- beta-Si3N4, (Va_Si–P_Si) defect complex, q = -3, point group Cs: PBEsol at r2SCAN's lattice (remark: further local modes may be missing) d_min(P–N) at the defect 1.510 Å